First-principles data

| Formula | Symmetry | System | Method | Remark | Result |
|---|---|---|---|---|---|
| hexagonal N₃NbTa₂ | P-6 | neutral vacant Ta site (3-fold site), 36 atoms per supercell | r2SCAN | - | density of states within about 0.4 eV of the Fermi energy 0.211 states/eV per atom |
| Pd2Si | P-62m | - | PBEsol | - | density of states within about 0.4 eV of the Fermi energy 0.214 states/eV per atom |
| trigonal tantalum hemicarbide | P-31m | - | LDA | - | density of states within about 0.4 eV of the Fermi energy 0.383 states/eV per atom |
| tetragonal CNNbTi | P4/mmm | neutral Ti-on-Nb antisite, 32 atoms per supercell | PBE | - | density of states within about 0.4 eV of the Fermi energy 0.385 states/eV per atom |
| Ti6BSi2 | P-62m | - | LDA | - | density of states within about 0.4 eV of the Fermi energy 0.732 states/eV per atom |
| cubic ordered Ta₃Ge₀.₅Si₀.₅ | Pm-3 | - | PBEsol | - | density of states within about 0.4 eV of the Fermi energy 0.937 states/eV per atom |
| cubic AgLi₃ | Fm-3m | neutral vacant Ag site, 32 atoms per supercell | WC | - | density of states within about 0.4 eV of the Fermi energy 0.358 states/eV per atom |
| cubic CuIn₅O₈ | F-43m | neutral vacant In site (6-fold site), 28 atoms per supercell | RPBE | doubtful | density of states within about 0.4 eV of the Fermi energy 0.452 states/eV per atom |
| tantalum disulfide | - | Cl-for-S substitution in a sheet, 1/24 substitution | PBEsol | - | density of states within about 0.4 eV of the Fermi energy 0.368 states/eV per atom |
| monoclinic Al₃NiPt | Cm | neutral N interstitial, biaxial ε∥ = -0.5% on (11-20), 30 atoms/cell | r2SCAN+rVV10 | - | density of states within about 0.4 eV of the Fermi energy 0.232 states/eV per atom |
| trigonal Hf₆O | P-31c | C-for-O substitution, x_C = 25% | LDA | - | density of states within about 0.4 eV of the Fermi energy 0.657 states/eV per atom |
| monoclinic ordered Si₀.₅Sn₀.₅ | Cm | P-for-Si substitution (site 3 of 5), 1/15 substitution | PBEsol | doubtful | density of states within about 0.4 eV of the Fermi energy 0.205 states/eV per atom |
| trigonal potassium hexafluororhodate(IV) | P-3m1 | neutral vacant K site, 27 atoms per supercell | PBEsol | - | density of states within about 0.4 eV of the Fermi energy 0.535 states/eV per atom; spin polarisation of the electronic states near the Fermi level -74.30 %; net magnetic moment of the simulation cell (spin only) 4 μB; maximum spin magnetic moment on a single atom 0.670 μB |
| hexagonal As₂Hf₃S₃ | P-62m | Ge-for-As substitution, 1/6 substitution | PBEsol | - | density of states within about 0.4 eV of the Fermi energy 0.239 states/eV per atom |
| C14 HfAl2 | P63/mmc | - | PBEsol | - | density of states within about 0.4 eV of the Fermi energy 0.355 states/eV per atom |
| hexagonal Mo₂NbSe₈W | P-6m2 | - | optB88-vdW | - | density of states within about 0.4 eV of the Fermi energy 0.239 states/eV per atom |
| A15 trichromium silicide | - | Al-for-Si substitution, 1/8 substitution | optB86b-vdW | - | density of states within about 0.4 eV of the Fermi energy 0.683 states/eV per atom |
| hexagonal Al₂CuIr | P6₃mc | Co-for-Ir substitution, 1/8 substitution | PBEsol | - | density of states within about 0.4 eV of the Fermi energy 0.427 states/eV per atom |
| orthorhombic Ge₂LaTi | Cmcm | neutral vacant Ge site (5-fold site), 32 atoms per supercell | BLYP | - | density of states within about 0.4 eV of the Fermi energy 0.781 states/eV per atom |
| cubic AuW | Pm-3m | - | PBEsol | - | density of states within about 0.4 eV of the Fermi energy 1.143 states/eV per atom; alloy formation energy referenced to the Im-3m phases of tungsten and gold 760.5 meV/atom |
| monoclinic PdPtSi | C2/m | - | PBEsol | - | density of states within about 0.4 eV of the Fermi energy 0.336 states/eV per atom |
| Ti3AlO6 | R3 | - | GFN1-xTB (tight binding) | - | density of states within about 0.4 eV of the Fermi energy 0.543 states/eV per atom |
| AlC₂Ta₃ MAX phase | - | W-for-Ta substitution (6-fold site), x_W = 16.7% | PBE | - | density of states within about 0.4 eV of the Fermi energy 0.320 states/eV per atom |
| Cu3Au-type Cu₃Pt | - | - | r2SCAN | - | density of states within about 0.4 eV of the Fermi energy 0.384 states/eV per atom; isotropic shear modulus μ (Hill approximation) 59.56 GPa; Young's modulus (Voigt–Reuss–Hill average) 161.8 GPa; elastic tensor component C11 234.8 GPa; elastic tensor component C12 167.6 GPa; elastic tensor component C44 87.28 GPa |